DFT results

formula & space group & system & functional & remark & formation energy [eV/atom] & expt. \\
\hline
HfSnS$_4$ & P2/m & - & DFT-PBE & doubtful: it includes the strain energy of another functional's geometry & -0.88 & - \\
GeHfO3 & Amm2 & - & DFT-r2SCAN & doubtful: it includes the strain energy of another functional's geometry & -2.62 & - \\
BePbSSe & R3m & - & AM05 & doubtful: it relaxed to a cell whose proportions differ from the given one's by over 8% & -0.38 & - \\
RhCo & Pm$\bar{3}$m & - & DFT-r2SCAN & doubtful: it includes the strain energy of another functional's geometry & -0.02 & - \\
Mg3ZnO4 & Cmmm & - & SevenNet-l3i5+D3(BJ) (machine-learned potential) & - & -2.47 & - \\
Pb$_4$C$_3$Ge & P3m1 & - & rev-vdW-DF2 & - & 1.25 & - \\
LiZrNbCu & Pmm2 & - & SevenNet-l3i5 (machine-learned potential) & doubtful: it relaxed to a cell whose proportions differ from the given one's by over 8% & 0.25 & - \\
SrCaHf$_2$O$_6$ & Imm2 & - & SevenNet-l3i5+D3(BJ) (machine-learned potential) & - & -3.48 & - \\
α-PbO2-type SnO$_2$ & - & - & DFT-PBE & doubtful: it includes the strain energy of another functional's geometry & -1.62 & SnO2 (tetragonal, P42/mnm): formation enthalpy = -580.7 kJ/mol (298 K) \\
V$_4$P$_2$O & P$\bar{6}$m2 & - & DFT (LDA) & doubtful: it includes the strain energy of another functional's geometry & -0.97 & - \\
TiTaNbIr$_9$ & P4mm & - & DFT-PBE & - & -0.68 & - \\
Mo$_2$S$_3$Se & P$\bar{6}$m2 & ordered, space group P$\bar{6}$m2, 15% unlike pairs & PET-MAD-S 1.6+D3(BJ) (machine-learned potential) & - & -0.99 & - \\
ScSbSTe$_2$ & R3m & - & PBE+D3(BJ) & - & -0.88 & - \\
LaZn$_2$SnAs & P4/nmm & - & WC & - & -0.47 & - \\
Au$_2$InAs & Pmn2$_1$ & - & PET-OMat-S (machine-learned potential) & - & -0.04 & - \\
In5Sb4As & R3m & - & SevenNet-l3i5 (machine-learned potential) & - & -0.13 & - \\